Computed values

AM05 run on Ga3N2As (I-4m2) finished: volume per atom = 15 Å3/atom
DFT (PBEsol) run on SnSi2O6 (C222), in the unit cell of Si2GeO6 finished: mean nearest-neighbor separation = 1.634 Å, mean distance d_avg of the 4 nearest atoms from the Sn site = 1.918 Å
GW (G₀W₀@PBE) run on cubic cesium lead bromide finished: computed energy band gap = 2.7 eV
DFT (PBE) run on WCaBa2S6 (I4/m), (001)-plane biaxial strain: -3%, cell clamped out of plane finished: computed energy band gap = 0.3 eV